r2SCAN predicts that rhombohedral CoGa4Ru2Y in R-3m has an average volume per atom of 15.8 Å^3/atom.
r2SCAN predicts that orthorhombic K2Ni3Se4 in Fddd has an energy offset between the first and second valence bands of 0.00 eV.
r2SCAN predicts that Rh5GaB2 in Immm has a plasma frequency ωp of 4.05 eV, a Fermi velocity vF (rms) of 3.44 ×10⁵ m/s, a ρ0 × λ of 11.2 ×10⁻¹⁶ Ω m², a ħω_p,min of 3.06 eV, a max. plasma freq. of 5.47 eV and a ρ0λ along the best axis of 6.44 ×10⁻¹⁶ Ω m².
r2SCAN predicts that orthorhombic Nd2PbZn5 in Cmcm has an elastic tensor component C11 of 145 GPa, an elastic tensor component C12 of 34.5 GPa, an elastic tensor component C13 of 49.0 GPa, an elastic tensor component C22 of 146 GPa, an elastic tensor component C23 of 31.0 GPa and an elastic tensor component C33 of 149 GPa.
r2SCAN predicts that orthorhombic B4CrV3 in Pmm2 has a real dielectric function ε1(633 nm) of -2.1 and an ε2 at 633 nm of 22.
r²SCAN+rVV10 gives orthorhombic As2CdCs2Na in Ibam a Cd–As nearest-neighbor distance of 2.75 Å, a Na–As nearest-neighbor distance of 2.98 Å and a Cs–As nearest-neighbor distance of 3.64 Å.
r2SCAN gives tetragonal Ag4AuGa3Sr2 in P-4m2 a reflectance at 450 nm of 65 %, a reflectance at 550 nm of 72 %, a reflectance at 633 nm of 71 % and a reflectance at 650 nm of 72 %.
r2SCAN gives monoclinic Cu2Pd8Te in C2/m a reflectance at 450 nm of 58 %, a reflectance at 550 nm of 62 %, a reflectance at 633 nm of 64 % and a reflectance at 650 nm of 64 %.
r2SCAN gives cubic Cs2F6KZn in Fm-3m a CIE L* of 40, a CIE a* of -6, a yellowness (b*) of -25 and a metric chroma C*ab of 26.
r2SCAN predicts that Au7InGe2 in I4/mmm has an absorption cross section per particle volume (C_abs/V) for a small sphere immersed in water, 400 to 700 nm of 21 μm²/μm³ and an absorption cross section per particle volume (C_abs/V) for a small sphere immersed in water, 700 to 1350 nm of 2.8 μm²/μm³.
r2SCAN predicts that tetragonal La2NiZn7 in P-4m2 has an unscreened Drude ħω_p of 4.27 eV, a smallest principal Drude plasma energy ħω_p of 3.43 eV, a lowest plasmon energy of 12.48 eV, a −ε1/ε2 at 633 nm of 0.48, a solar absorptance at zero transmittance of 33 % and a T_vis of a 10 nm film of 28 %.
r2SCAN gives hexagonal AsC2SbV4 in P-6m2 a vanadium 3d occupation number per atom of 3.9, a V 3d-band center vs. EF (occupied states) of -2.71 eV, a carbon 2p occupation number per atom of 3.4, a C 2p-band center vs. EF (occupied states) of -4.46 eV, an antimony 5s occupation number per atom of 1.6 and a Sb 5s-band center vs. EF (occupied states) of -10.19 eV.